DFT results

Within PET-OMat-S (machine-learned potential), TiHf2SiC4 (P3m1, trigonal) (P3m1 configuration, 10% heteroatomic pairs) is found to have an energy relative to the P3m1 order with 20% unlike pairs of -38.67 meV/atom. MgSiO3 (P2_1/c, monoclinic) was studied in DD-PBE0, where its calculated smallest direct gap equals 8.542 eV. Measurements on MgSiO3 (enstatite, Pbca) find a band gap of 8.8 eV (300 K, normal-incidence specular reflectance). Within HSE06, HfMnF6 (Fm-3m, cubic) (tetrahedral spin order) is found to have a largest spin moment on one atom of 4.667 μB and an energy relative to the parallel start of -1.292 meV per Mn atom. Within r²SCAN+SOC, AlHf3As (Cmcm, orthorhombic) is found to have a density of states within about 0.2 eV of the Fermi level of 0.574 states/eV per atom. Sn4Ge2S3Te3 (P3m1) was studied in r2SCAN, where its formation energy equals -0.21 eV/atom. Within PET-OMat-S+D3(BJ) (machine-learned potential), C6H4ClNO2 (P1, triclinic) (under 2 GPa pressure) (remark: without LO-TO splitting) is found to have a highest zone-center phonon of 3180 cm-1. Within MACE-MPA-0 (machine-learned potential), Ta2Mg4O9 (P-3, trigonal) (remark: doubtful) is found to have an elastic Debye temperature of 456.4 K. A two-dimensional structure of MgCl2 (+0.5% in-plane biaxial strain) was studied in HSE12s, where its calculated smallest direct gap equals 7.648 eV, its hole mass (harmonic mean over directions) equals 0.986 m_e, its energy relative to the unstrained cell equals 0.267 meV/atom and its mean in-plane stress, positive in tension equals 0.265 N/m. Within PBEsol, 2H-BaNiO3 (P63/mmc) is found to have an electron effective mass of 1.28 m_e. Co2Fe4Ni3 (C2/m) was studied in PBEsol, where its magnetic moment equals 1.65 μB/atom. Al4Cu2Rh (Cmmm, orthorhombic) was studied in MS0, where its density of states within about 0.2 eV of the Fermi level equals 0.237 states/eV per atom. COS (R3m, rhombohedral) (under 1.5 GPa pressure) was studied in HSE06+D3, where its lowest optical phonon at the zone centre (negative if imaginary) equals 119.9 cm⁻¹.